1. bare amorphous InGaZnO4, Zn atom (in CH3Zn; bonded to C, and to 2 O of the surface) of reacted ZnMe2 (split into CH3Zn (on O) and CH3 (on In)), coverage 0.86 per nm²: HSE06 ΔSCF on r2SCAN+rVV10 geometries (remark: not checked against measurements; one small patch, and a learned potential made the glass; other products may be lower) core-level Zn 2p3/2 binding-energy shift (relative to Zn bonded to 2 C in gaseous ZnMe2) -1.31 eV
2. hydroxylated wurtzite ZnO(0001) with a bridging OH density of 5.6 × 10¹⁴ cm⁻², surface Zn atom (bonded to 3 O, and to Cl of the adsorbate; 1.3 Å below the adsorbate-free surface's top heavy atom) beside reacted SiMe3Cl (split into C3H9Si (on O) and Cl (on Zn)), adsorbed at a surface density of 0.92 × 10¹⁴ per cm²: PBEsol ΔSCF on r2SCAN+rVV10 geometries (remark: its lab check passed, but had no case like this; the slab has an unscreened polarization field; the slab's own field lowers the top's lines by roughly 0.2 eV against the substrate's; other products may be lower) Zn 2p3/2 relative binding energy (substrate line set to zero) 0.32 eV